Simulation summary

Neutral La on the Al site (LaAl) in LaScAl₂ [No. 225] (vs. pure elements, 64 atoms/cell) was studied in PBEsol, where its E_form equals 1.27 eV.
At₂Br [No. 5] was studied in r²SCAN+D3(BJ), where its cell volume per atom equals 42.9 Å^3/atom.
Within LDA, a (100)-oriented Zr₅Ni₂ surface [No. 15] (film 7.6 angstroms in thickness) is found to have an electronic density of states near the Fermi level (within about 0.2 eV) of 1.101 states/eV per atom.
Within r²SCAN+D3(BJ)-ATM, a B atom occupying a S lattice site (BS) in LaCu₂Bi₂S₂O₄ [No. 12] (1-in-8 replacement) is found to have an electronic density of states near the Fermi level (within about 0.4 eV) of 0.206 states/eV per atom.
Within LDA, HfNbAg [No. 129] (remark: doubtful: it includes the strain energy of another functional's geometry) is found to have an E_form of -0.09 eV per atom.
The (101) surface of Pr2BiO2 [I4/mmm] (11.3 Å film) was studied in PBEsol, where its electronic density of states near the Fermi level (within about 0.2 eV) equals 2.619 states/eV per atom and its largest on-site spin moment equals 1.859 Bohr magnetons.
Within r2SCAN, a (100)-oriented Y₅PtS₄ surface [No. 139] (film 5.9 angstroms in thickness) is found to have an electronic density of states near the Fermi level (within about 0.2 eV) of 0.637 states/eV per atom.
ordered LaPd₂Ge₁.₅Si₀.₅ [No. 115] was studied in HSE12s, where its electronic density of states near the Fermi level (within about 0.4 eV) equals 0.431 states/eV per atom.
Within r2SCAN, a Ta atom occupying a Zr lattice site (TaZr) in ZrGeO₄ [No. 15] (1-in-4 replacement) is found to have a unit cell dimension a of 6.888 angstrom, a unit cell dimension b of 10.47 angstrom, a length of lattice vector c of 4.873 angstrom, an average bond length at the dopant site (8 nearest neighbors) of 2.171 angstrom and a relative change in mean atomic volume of -1.217 %.
Within HSE06, Ti₄NbGa₃ [No. 139] is found to have a theoretical E_g of 0.00 eV.
Within HSE06, FeWO₄Cl [No. 129] (remark: not the ground state) is found to have a theoretical largest eigenvalue gap in the neighborhood of the Fermi level of 3.274 eV, a theoretical energy gap between occupied and unoccupied states of 3.274 eV and a largest on-site spin moment of 4.112 Bohr magnetons.
Within PBEsol, NbNiAl₂ [No. 123] (remark: without LO-TO splitting) is found to have a highest Γ-point phonon frequency of 356 cm^-1.